DFT results

Compound	Symmetry	System	Theory	Density of states within about 0.4 eV of the Fermi energy [states/eV per atom]	Spin polarisation near the Fermi level [%]	Total spin moment per cell [Bohr magnetons]	Largest local magnetic moment (spin contribution) [Bohr magnetons]
Al$_3$Pt$_{12}$W	P4/mmm, no. 123	Ni-for-Al substitution (site 1 of 2), site fraction 1/6	PBEsol	0.717	-12.56	1.583	0.862